Computed values

Sb2SeTe2, 2D sheet, bilayer, 0° twist, Te atop Sb by PBE+D3(BJ) (remark: doubtful) → electron affinity 4.90 eV
ordered In0.5Ga0.5Se, 2D sheet, bilayer, one layer rotated by 180°, Se directly above In by DFT (LDA) (remark: doubtful) → electron affinity 4.84 eV
Ge2Sb2S5, 2D sheet, two monolayers stacked with a 180° twist, sulfur above sulfur by rev-vdW-DF2 → electron affinity 5.07 eV
BiSbTe3, 2D sheet by r2SCAN+D3(BJ) (remark: doubtful) → electron affinity 4.14 eV